r2SCAN+rVV10//rev-vdW-DF2 run on SiF2I2* → SiF2I* + I* on the Ni/Si-terminated NiSi(010) surface (lattice parameters b < a < c) (remark: the same calculation in rev-vdW-DF2 missed its lab check) finished: energy barrier for the surface reaction from the adsorbed initial state = 0.13 eV, apparent activation energy relative to the gas-phase reactant = -0.55 eV
r2SCAN+rVV10//rev-vdW-DF2 run on the reaction Al(CH3)2Cl* → Al(CH3)2* + Cl* on Al-terminated RuAl(100) precovered with 6.5 CH3 per nm², 1.07 nm² cell (remark: the same calculation in rev-vdW-DF2 missed its lab check on clean surfaces' barriers; an adsorbed state may be short-lived; the saddle has no imaginary mode on a rigid slab; the layer rearranges into a higher form than its reference, and a lower one may exist) finished: energy barrier for the surface reaction from the adsorbed initial state = 0.92 eV
r2SCAN+rVV10//rev-vdW-DF2 run on reaction AlCpI2* → AlI2* + (Cp)* on Al/Cu-terminated θ-CuAl2(101) (remark: the same calculation in rev-vdW-DF2 missed its lab check) finished: energy barrier for the surface reaction from the adsorbed initial state = 0.59 eV, apparent activation energy relative to the gas-phase reactant = -1.51 eV
RPBE//rev-vdW-DF2 run on reaction TaCp2(NH)* → TaCp2N* + H* on N-terminated ε-TaN(10-11) finished: energy barrier for the surface reaction from the adsorbed initial state = 1.37 eV
r2SCAN+rVV10//rev-vdW-DF2 run on the reaction MoF6* → MoF5* + F* on Si-terminated tetragonal MoSi2(112) precovered with 7.3 H per nm², 1.24 nm² cell (remark: the same calculation in rev-vdW-DF2 missed its lab check on clean surfaces' barriers; the layer rearranges into a higher form than its reference, and a lower one may exist; a ligand has nearly left the adsorbed molecule; the surface itself rearranges; the saddle is mainly another motion than the bond's breaking) finished: energy barrier for the surface reaction from the adsorbed initial state = 0.46 eV
r2SCAN+rVV10//rev-vdW-DF2 run on reaction AlCpCl2* → AlCpCl* + Cl* on Al-terminated D023-ZrAl3(110) (remark: the same calculation in rev-vdW-DF2 missed its lab check) finished: energy barrier for the surface reaction from the adsorbed initial state = 0.10 eV, apparent activation energy relative to the gas-phase reactant = -2.22 eV
optB88-vdW//rev-vdW-DF2 run on reaction Ti(N(CH3)2)2Cl2* → Ti(N(CH3)2)2Cl* + Cl* on Si-terminated C54-TiSi2(111) precovered with 7.3 CH3 per nm², 1.36 nm² cell (remark: the same calculation in rev-vdW-DF2 missed its lab check on clean surfaces' barriers; the surface itself rearranges; the layer rearranges into a lower form than its reference; an adsorbed state may be short-lived; the layer has a lower arrangement that the search missed; counts from the reactant's rearranged layer; the top may be too high, as its layer is in a higher form than the reactant's; may include a further rebuilding of the surface) finished: energy barrier for the surface reaction from the adsorbed initial state = 1.31 eV
RPBE//rev-vdW-DF2 run on reaction Mo(CH2CHCH2)Cp(CO)2* → Mo(CH2CHCH2)Cp(CO)* + CO* on Mo(321) precovered with 1.8 CH2CHCH2 per nm², 1.67 nm² cell (remark: the layer rearranges into a higher form than its reference, and a lower one may exist; an adsorbate's ring lies on the surface, and has nearly left its metal; the search may have missed a lower arrangement of the layer) finished: energy barrier for the surface reaction from the adsorbed initial state = 0.32 eV
RPBE//rev-vdW-DF2 run on reaction Ti(N(CH3)2)2Cl2* → Ti(N(CH3)2)2Cl* + Cl* on Al-terminated γ-TiAl(110) precovered with 7.3 CH3 per nm², 1.37 nm² cell (remark: the surface itself rearranges; the layer rearranges into a lower form than its reference; an adsorbed state may be short-lived; the barrier may be far too high, as the path may not begin at the reactant's lowest pose; counts from the reactant's rearranged layer; the reactant is unbound in this method, so this means little) finished: energy barrier for the surface reaction from the adsorbed initial state = 1.43 eV
RPBE//rev-vdW-DF2 run on SiHCl3* → SiHCl2* + Cl* step on Si-terminated CoSi2(111) at an acetylacetonate (acac) precoverage of 3.4 nm⁻², 1.49 nm² cell, acac: acetylacetonate (remark: the layer rearranges into a lower form than its reference; the layer has a lower arrangement that the search missed; the barrier may be too high, as the path starts above the reactants' lowest state; counts from the reactant's rearranged layer; the top may be too high, as its layer is in a higher form than the reactant's; the barrier may be too low, as DFT didn't follow the whole path; the reactant is unbound in this method, so this means little) finished: energy barrier for the surface reaction from the adsorbed initial state = 2.76 eV
RPBE//rev-vdW-DF2 run on PF2O* → PFO* + F* on Rh(100) finished: energy barrier for the surface reaction from the adsorbed initial state = 0.99 eV
optB88-vdW//rev-vdW-DF2 run on surface reaction SiH2Cl2* → SiH2Cl* + Cl* on silicon-terminated NbSi2(10-12) precovered with 7.8 CH3/nm², 1.53 nm² cell (remark: the same calculation in rev-vdW-DF2 missed its lab check on clean surfaces' barriers; the surface itself rearranges; it may split as it lands; the layer rearranges into a higher form than its reference, and a lower one may exist; may include a further rebuilding of the surface) finished: energy barrier for the surface reaction from the adsorbed initial state = 1.17 eV
optB88-vdW//rev-vdW-DF2 run on dissociation of adsorbed CH2CHCH into adsorbed C2H2 and CH2 on the Al-terminated NiAl(100) surface (remark: the same calculation in rev-vdW-DF2 missed its lab check) finished: energy barrier for the surface reaction from the adsorbed initial state = 1.23 eV
rev-vdW-DF2 run on elementary step CH3CH2I* ⟶ CH2CH2I* + H* on a Ru(0001) surface precovered with 2,3-dimethylbutadiene at 1.3 nm⁻², 1.59 nm² cell, dmbd: 2,3-dimethylbutadiene (remark: this method missed its lab check on clean surfaces' barriers; a reactant or product has no intact minimum; further bonds break past the saddle) finished: energy barrier for the surface reaction from the adsorbed initial state = 0.14 eV
r2SCAN+rVV10//rev-vdW-DF2 run on bond-breaking step Ir(CH2CHCH2)3* → Ir(CH2CHCH2)2(CH2CCH2)* + hydrogen adatom on iridium (111) with a preadsorbed NH density of 5.6 nm⁻², 1.61 nm² cell (remark: the same calculation in rev-vdW-DF2 missed its lab check on clean surfaces' barriers; the layer has a lower arrangement that the search missed; the search may have missed a lower arrangement of the layer) finished: energy barrier for the surface reaction from the adsorbed initial state = 0.79 eV
optB88-vdW//rev-vdW-DF2 run on reaction Co(acac)2* → Co(CH3C(O)CHC(CH2)O)(acac)* + H* on Co/Si-terminated CoSi(100) precovered with 20.5 Co per nm², 1.56 nm² cell, acac: acetylacetonate (remark: the same calculation in rev-vdW-DF2 missed its lab check on clean surfaces' barriers) finished: energy barrier for the surface reaction from the adsorbed initial state = 0.50 eV, apparent activation energy relative to the gas-phase reactant = -3.31 eV, coverage-induced shift of the transition-state energy from its clean-surface value, both relative to the gas phase = -1.00 eV
rev-vdW-DF2 run on Mo((CH3)3CN)2(NH2)* → Mo((CH3)3CN)2* + NH2* over Mo/N-terminated β-Mo2N(001) (remark: this method missed its lab check; the program warned about an electronic state) finished: energy barrier for the surface reaction from the adsorbed initial state = 0.58 eV
rev-vdW-DF2 run on the reaction AlH(CH3)I* → AlH(CH3)* + I* on Al/Cu-terminated η2-CuAl(001) (axes b < c < a) (remark: this method missed its lab check) finished: energy barrier for the surface reaction from the adsorbed initial state = 0.23 eV, apparent activation energy relative to the gas-phase reactant = -1.96 eV
optB88-vdW//rev-vdW-DF2 run on reaction Hf(N(CH3)2)2Cp(NH)* → Hf(HN(CH3)2)(N(CH3)2)CpN* on Hf/N-terminated HfN(100) (remark: the same calculation in rev-vdW-DF2 missed its lab check; the barrier may be far too high, as the path may not begin at the reactant's lowest pose; further bonds break past the saddle) finished: energy barrier for the surface reaction from the adsorbed initial state = 2.46 eV
r2SCAN+rVV10//rev-vdW-DF2 run on the reaction HF* → F* + H* on Al-terminated Al3Ta(110) precovered with 17.2 F per nm², 1.4 nm² cell (remark: the same calculation in rev-vdW-DF2 missed its lab check on clean surfaces' barriers; the surface itself rearranges; the layer rearranges into a lower form than its reference; the layer has a lower arrangement that the search missed; counts from the reactant's rearranged layer; the top may be too high, as its layer is in a higher form than the reactant's; may include a further rebuilding of the surface; the layer is metastable) finished: energy barrier for the surface reaction from the adsorbed initial state = 1.34 eV, reverse barrier height, Eb,rev, from products at infinite separation on the surface = 2.51 eV
optB88-vdW//rev-vdW-DF2 run on elementary step cyclo[C(CF3)CHC(CF3)OSiHO]* → cyclo[C(CF3)CHC(CF3)OSiO]* + H* on the Cu(111) surface (remark: the same calculation in rev-vdW-DF2 missed its lab check) finished: energy barrier for the surface reaction from the adsorbed initial state = 0.63 eV
RPBE//rev-vdW-DF2 run on elementary step SiCl4(ads) → SiCl3(ads) + Cl(ads) on CO-precovered (5.7 nm⁻²) δ-Ni2Si(100) with Ni termination, indexed in the b < a < c setting, 1.05 nm² cell (remark: the layer rearranges into a higher form than its reference, and a lower one may exist; the reactant is unbound in this method, so this means little) finished: energy barrier for the surface reaction from the adsorbed initial state = 1.20 eV